DFT results

cubic ZrC in Fm-3m, cubic, (001)[110] shear loading, all other σij = 0 / r2SCAN (remark: this method missed its lab check) / ideal shear strength (first peak of the true stress) 28.6 GPa / ratio of the ideal strength to the shear modulus 0.175